Simulation summary

crystal	space group	experimental value	functional	formation energy [eV per atom]
rutile FeF2	P42/mnm	formation enthalpy -711.3 kJ/mol (298 K)	DFT (r2SCAN)	-2.4